LiAlO2 [P41212], (001) surface, 6.3 Å film; PBEsol; surface formation energy: 1.67 J m-2
Ta2O5 [Pmmn]; HSE06@PBE; calculated bandgap energy: 4.08 eV; vs measured: Ta2O5 (phase not stated): band gap = 4.2 eV (300 K)
trigonal TiSn$_{2}$S$_{4}$Se$_{2}$ [P$\bar{3}$m1, #164], neutral titanium vacancy defect (VTi), supercell of 36 atoms; PBE+D3(BJ) (remark: doubtful: the moment doesn't fit the electron count, so bands are partly filled on this k-mesh); M$_{tot}$ per cell: 1.157 μ_B; highest spin moment of any atom: 0.119 μ_B
monoclinic Ga$_{5}$N$_{4}$As [Cm, #8]; PET-MAD-S 1.6 (machine-learned potential); compression modulus: 149 GPa